Task: estimate the r2SCAN result for Ni3PtAl4 (P4/mmm).
Answer: field gradient Vzz (Pt) 3.82 ×10²¹ V/m² and field gradient's asymmetry (Pt) 0.00

Task: estimate the r2SCAN result for AuNiTi4 (P4/mmm, #123).
Answer: field gradient Vzz (Au) -17.4 ×10²¹ V/m² and field gradient's asymmetry (Au) 0.00

Q: What does r2SCAN give for AuLaCa2 (Pnma, #62)?
A: The field gradient Vzz (Au) is 21.7 ×10²¹ V/m², the field gradient's asymmetry (Au) is 0.89, the quadrupole coupling size (Au) is 287 MHz and the highest NQR line (Au) is 162 MHz.

Task: estimate the r²SCAN+rVV10 result for InHg2RbS4 (I222, #23).
Answer: field gradient Vzz (Hg) -67.4 ×10²¹ V/m² and field gradient's asymmetry (Hg) 0.12

Q: What does r2SCAN give for PtRh3Y2 (R-3m, #166)?
A: The field gradient Vzz (Pt) is -20.5 ×10²¹ V/m² and the field gradient's asymmetry (Pt) is 0.00.

Q: What does r2SCAN give for Ga2Ir4CrSc (P4/mmm, #123)?
A: The field gradient Vzz (Cr) is -0.12 ×10²¹ V/m².

Q: What does r2SCAN give for AuPdRhV (P4mm, #99)?
A: The field gradient Vzz (Au) is 4.66 ×10²¹ V/m² and the field gradient's asymmetry (Au) is 0.00.

Q: What does r2SCAN give for Sc3Ir3Ge2B (P-62m)?
A: The field gradient Vzz (Ir) is 16.2 ×10²¹ V/m² and the field gradient's asymmetry (Ir) is 0.10.

Q: What does r2SCAN give for Ir2InAl (P4/mmm)?
A: The field gradient Vzz (Ir) is 10.6 ×10²¹ V/m², the field gradient's asymmetry (Ir) is 0.00, the quadrupole coupling size (Ir) is 210 MHz and the highest NQR line (Ir) is 105 MHz.

Q: What does r2SCAN give for Ga3PtBa (I4mm, #107)?
A: The field gradient Vzz (Pt) is -3.65 ×10²¹ V/m² and the field gradient's asymmetry (Pt) is 0.00.

Q: What does r2SCAN give for In3PtCa (I4mm, #107)?
A: The field gradient Vzz (Pt) is -12.5 ×10²¹ V/m² and the field gradient's asymmetry (Pt) is 0.00.

Task: estimate the r2SCAN result for AuRuY2 (P4/mmm, #123).
Answer: field gradient Vzz (Au) 6.46 ×10²¹ V/m², field gradient's asymmetry (Au) 0.00, quadrupole coupling size (Au) 85.5 MHz and highest NQR line (Au) 42.7 MHz